A vacancy on the oxygen sublattice in ordered Hf0.5Zr0.5O2 [Pc] (polar orthorhombic phase, Hf and Zr in alternate (001) planes, charge -1, spin 1/2, on the O site with 2 Hf and 2 Zr at a mean 2.19 Å, about C1 symmetry, nucleus: O with 2 Hf at 2.11 to 2.23 Å and 2 Zr at 2.15 to 2.25 Å, 2.15 Å from the atom with the most spin) was studied in r²SCAN on HSE06 geometries, where its oxygen-17 quadrupole coupling constant (QCC) equals -1.51 MHz and its local spin population from Voronoi analysis equals 0.033 electrons.
Ir vacancy pair in Ir [Fm-3m] was studied in RPBE + transition-state theory with r²SCAN vibrations (remark: the same calculation in r2SCAN missed its lab check on diffusion in compounds, but not in pure metals), where its base-10 logarithm of the defect diffusivity in cm²/s at 300 °C equals -15.8.
Within harmonic transition-state theory on rev-vdW-DF2, the dissociation of MoCl3* into MoCl2* and Cl* on Si-terminated hexagonal MoSi2(10-11) (remark: this method missed its lab check on barriers; the surface itself rearranges; no saddle, as the path falls straight to the products) is found to have a log10 of the forward rate constant in s⁻¹ at 200 °C of 10.0, a log10 of the forward rate constant in s⁻¹ at 300 °C of 10.5 and a log10 of the forward rate constant in s⁻¹ at 400 °C of 10.9.
Within LAK on r²SCAN geometries, a Ga atom (neighbours O at 1.85, 1.91, 1.96 and 2.06 Å; H at 1.67 Å; nearest metal Zn at 3.05 Å; 1.67 Å from the defect) at interstitial H (charge -1; as H on metal; nearest metals Ga at 1.7 Å, In at 2.3 Å, Ga at 2.5 Å, Ga at 2.6 Å and Zn at 3.1 Å) in amorphous InGaZnO4 cooled from the melt at 270 K/ps (remark: such values missed their lab check; a learned potential made the glass; usually not the lowest form at this charge; the sign means little, as η is near 1) is found to have a ⁷¹Ga quadrupole coupling C_Q (eQV_zz/h) of 11.2 MHz and an electric field gradient asymmetry parameter of 0.94.
Within CCSD(T)//ωB97X-D3(BJ), the gas-phase reaction WCl5 + Si(NH2)3 → WCl4 + SiCl(NH2)3 (second reactant: a molecular model of a K centre, which is a threefold Si with an unpaired electron; surface modeled: silicon nitride) (remark: not checked against measurements; the pair has a much lower bound form, so the molecule may stay on the site instead; strong spin-orbit coupling is left out) is found to have a ΔHr(T = 298 K) of -242.7 kJ/mol.
the CFCOH/Cu(111) adsorption system was studied in rev-vdW-DF2, where its d(C_ads–Cu_surf), shortest equals 2.02 Å, its O–H bond distance in the adsorbate equals 0.98 Å, its O–C bond distance in the adsorbate equals 1.36 Å, its carbon–carbon bond length in the adsorbate equals 1.40 Å and its C–F bond distance in the adsorbate equals 1.40 Å.
The reaction O-H* + GaCl3 → O-GaCl2* + HCl at a full inhibitor layer of (dimethylamino)trimethylsilane (bound by SiMe3(NMe2) + H* → SiC3H9* + C2H7N; 2.7 per nm²) on amorphous Al2O3 with 7.2 OH per nm² (1.11 nm² cell) was studied in HSE06-D3(BJ)//r²SCAN+rVV10 (remark: not checked against measurements; one patch of a glass that a learned potential made; the slab has a lower form), where its transition-state energy relative to the separated reactants equals -0.14 eV, its transition-state energy relative to the adsorbed state equals 1.23 eV, its transition-state energy difference between the inhibited and uninhibited surfaces (inhibited − uninhibited, each at its best site) equals 0.84 eV, its ΔE_rxn (separated reactants → adsorbed products) equals -0.59 eV and its overall reaction energy, separated reactants to separated products equals -0.25 eV.
the gas-phase ion-pair formation e⁻ + AlMe2(NSi2H6) → AlMe(NSi2H6)⁺ (rearranged) + CH3⁻ + e⁻ was studied in CCSD(T)//ωB97X-D3(BJ) (remark: not checked against measurements), where its Eth (thermochemical, 0 K) equals 9.65 eV.
Within r²SCAN+rVV10, RuCpEt(CO)2 adsorbed on hydroxylated monoclinic HfO2(-111), with 2.3 terminal OH and 2.3 bridging OH per nm² (coverage 0.76 per nm², intact) is found to have a surface distortion energy of 0.17 eV, an E_def(adsorbate) of 0.08 eV, an interaction energy of the deformed adsorbate and surface of -1.50 eV and a ΔEc,nl on adsorption (nonlocal dispersion term) of -0.65 eV.
Within HSE06, Sc on Mg's site in MgO [Fm-3m] (in its lowest form at each charge) (remark: not checked against measurements) is found to have a change in defect formation energy at -1.5% volumetric strain under hydrostatic deformation, charge state +1, Fermi level at the VBM of 72 meV, a change in defect formation energy at +1.5% volumetric strain under hydrostatic deformation, charge state +1, Fermi level at the VBM of -67 meV, a strain-induced change in formation energy of the defect in charge state +1 with the Fermi level at the valence band maximum, most favourable orientation, (001) biaxial strain of -2% of 194 meV, a strain-induced change in formation energy of the defect in charge state +1 with the Fermi level at the valence band maximum, most favourable orientation, (001) biaxial strain of +2% of -83 meV, a change in defect formation energy at -1% strain under uniaxial stress along [110] for charge state +1, most favorable orientation, Fermi level at the VBM of 64 meV and a change in defect formation energy at +1% strain under uniaxial stress along [110] for charge state +1, most favorable orientation, Fermi level at the VBM of 16 meV.
O vacancy near the amorphous SiO2/amorphous InGaZnO4 interface (model 2) (z = 3.2 Å into amorphous InGaZnO4, with z = 0 at interface 1) was studied in HSE06 (remark: one site in one model; a metastable level; the glass itself may hold the carrier; this method missed its lab check), where its trap energy ET − EV for the +1/0 transition, with respect to the a-InGaZnO4 valence band equals 1.99 eV.
Within r²SCAN+rVV10, Co_5/CH3–Si(111) (one CH3 on each top-layer Si atom) (lowest-energy geometry found, no chemical reaction with the support) (remark: this method missed its lab check; an atom lies within the surface; may include a change of the surface itself; includes the cost of raising sunken adatoms to the surface; rests on an intact structure that is metastable against reacting with the surface) is found to have a cluster binding energy per atom vs. separated adatoms on the surface (positive = bound) of -0.30 eV and a reaction energy for cluster(N) → cluster(N−1) + isolated adatom, all adsorbed of -1.15 eV.
Within transition-state theory on r²SCAN+rVV10, the reaction N-H* + Ru(EtCp)(NC4H4) → N-Ru(EtCp)* + pyrrole (Ru(EtCp)(NC4H4) = (ethylcyclopentadienyl)(pyrrolyl)ruthenium) on β-Si3N4(0001) with 6.0 × 10¹⁴ cm⁻² OH and 6.0 × 10¹⁴ cm⁻² NH (surface cell area 1.50 nm², p = 10 Pa) (remark: this method missed its lab check on sticking probabilities; a higher saddle may lie on the way; other bonds change too; the saddle may be that of another motion; the slab has a lower form; with estimated vibrations) is found to have a log10(net TOF / s⁻¹) at 150 °C, without competing reactions of -9.4, a log10(net TOF / s⁻¹) at 250 °C, without competing reactions of -6.9, a log10(net TOF / s⁻¹) at 350 °C, without competing reactions of -5.4 and a log10(net TOF / s⁻¹) at 450 °C, without competing reactions of -4.5.
Within r²SCAN+rVV10, the reaction H2 → H* + H* (dissociative adsorption) on clean ruthenium (0001) surface (A = 1.01 nm² per surface cell) is found to have a R(H-H) in the transition-state geometry, bond broken of 1.16 Å and a minimum possible magnitude of the imaginary frequency at the saddle point of 712 cm^-1.
the gas-phase ion-pair dissociation e⁻ + PtBr2 → PtBr⁺ + Br⁻ + e⁻ was studied in CCSD(T)//ωB97X-D3(BJ) (remark: not checked against measurements), where its Eth (thermochemical, 0 K) equals 9.14 eV.
The reaction Ru(EtCp)2 → Ru(EtCp)* + EtCp* (Ru(EtCp)2 = bis(ethylcyclopentadienyl)ruthenium) on hydroxylated ZrO2(-111) in the monoclinic phase, with 4.5 bridging OH/nm² (A = 1.33 nm² per cell) was studied in r²SCAN+rVV10, where its product-state length of the newly formed Ru–O bond equals 2.15 Å and its product-state length of the newly formed C–Zr bond equals 2.72 Å.
Within r²SCAN+rVV10, free-standing wz-ZnO(0001) (bulk space group P6_3mc, thickness of 6 cation layers) (2×2 lateral supercell (A = 36 Å²), Cl⁻ anions added on the positive polar face and H⁺ cations on the negative one, 2 per face) (remark: not checked against measurements) is found to have an average M–O_3c bond length on the negative polar face of 1.89 Å, an avg. O Bader charge (bound to 3 cations, negative polar face) of -1.25 e, a d_avg(OH–cation) for 3-fold coordination at the negative polar surface of 2.05 Å and a mean net charge from Bader analysis of OH with 3 cation neighbours on the polarisation's negative face of -0.65 e.
Within rev-vdW-DF2//r²SCAN+rVV10, the etch step (*O)3Si(OH) + FNO(g) → (*O)3SiF + OH(NO)(g) (FNO replacing OH) on amorphous SiO2 with 4.1 OH per nm² (at a site where one Si atom starts bonded to O at 1.59, O at 1.61, O at 1.64, O at 1.65 Å, 1.45 nm² cell) (remark: r2SCAN+rVV10 missed its lab check on barriers; a lower path may exist; one patch of a glass that a learned potential made; one site of one small amorphous model; the saddle may be that of another motion; the surface is metastable, as it has a lower form) is found to have an intrinsic barrier from the adsorbed state of 0.72 eV, a transition-state energy relative to the separated reactants of 0.23 eV, a reverse reaction barrier with the products still adsorbed of 0.81 eV and a max_(i<j) (Ej − Ei) along the reaction path, including desorption of 0.72 eV.
A vacancy on the hafnium sublattice in Hf2Si [I4/mcm] was studied in PBEsol + dilute-defect thermodynamics (remark: the same calculation in r2SCAN missed its lab check on diffusion in compounds), where its effective defect formation energy E_f,eff from the local Arrhenius slope of concentration at 300 °C, stoichiometric compound equals 4.01 eV, its Arrhenius formation energy at 300 °C in Hf-rich material (0.2 at.% excess Hf) equals 5.16 eV and its Arrhenius formation energy at 300 °C in Si-rich material (0.2 at.% excess Si) equals 3.15 eV.
Within r²SCAN+rVV10, single V atom on free-standing monolayer 1H-WS2 with a single W vacancy (adsorbed state, relaxed) is found to have an atoms-in-molecules (AIM) charge on V of 1.32 e, a Hirshfeld magnetic moment of V of 2.28 Bohr magnetons, a total magnetization of 1 Bohr magnetons and a d_min(V–S) of 2.22 Å.
Within PBEsol, the Hf vacancy on the Hf/Si-terminated (001) surface of FeB-type HfSi (most stable bulk-truncated termination) (remark: the same calculation in r2SCAN missed its lab check on pure metals' adatoms; this ideal face wouldn't be stable in equilibrium) is found to have a migration energy Em for motion along [010] of 1.76 eV and an activation energy for diffusion along [010] (formation + migration), stoichiometric crystal at 300 °C of 2.44 eV.
Within ωB97M-V/C-PCM//B3LYP-D4 with no outer waters, the displacement of 3 H2O from [Cu(H2O)6]²⁺(aq) by C3H10N2(aq) to form [Cu(C3H10N2)(H2O)3]²⁺(aq) (ligand, in any protonation state: 1,3-diaminopropane) (remark: the same calculation in ωB97M-V/SMD missed its lab check; a structure keeps a stray imaginary mode) is found to have a log10 of the stability constant at 25 °C of 18.9.
a 5-atom W cluster on Rh(111) (lowest flat-lying form) was studied in PBEsol, where its minimum W–W distance within the cluster equals 2.50 Å, its shortest bond length to surface Rh equals 2.46 Å, its Bader charge transfer from the cluster to the support (positive when the cluster loses electrons) equals 1.97 e, its cluster-projected net spin moment, Hirshfeld scheme equals 0.0 Bohr magnetons and its cluster adhesion energy referenced to the unrelaxed gas-phase cluster in its supported shape (positive means bound) equals 19.83 eV.
Within CCSD(T)//ωB97X-D3(BJ), the gas-phase dissociative ionization e⁻ + AlH3(OMe2) → AlH2(OMe2) + H⁺ + 2 e⁻ (remark: not checked against measurements) is found to have an Eth (thermochemical, 0 K) of 17.35 eV.